Simulation summary

Y₃PS₂ (space group Immm) by SevenNet-l3i5 (machine-learned potential) → Hill shear modulus 41.12 GPa, isotropic Young's modulus in the Voigt–Reuss–Hill (VRH) scheme 106.7 GPa, Poisson's ratio νH in the Hill approximation 0.297, polycrystalline longitudinal sound velocity 5.586 km s⁻¹, transverse sound velocity vt of the polycrystalline aggregate 3.002 km s⁻¹, θD^el 356.4 K
Zn₂PbO₄ (space group Cmmm) by SevenNet-0 (machine-learned potential) → ΔHf -1.2 eV atom⁻¹
AuBi₃O₆ (space group P2/m) by PBEsol+U → me* 0.99 m0
NaAg3Cl2I2 (space group C2) by GGA-PBEsol → reciprocal of the direction-averaged inverse hole effective mass 0.752 m0, Hill shear modulus 3.06 GPa, isotropic Young's modulus in the Voigt–Reuss–Hill (VRH) scheme 8.66 GPa, Poisson's ratio νH in the Hill approximation 0.414, polycrystalline longitudinal sound velocity 2.130 km s⁻¹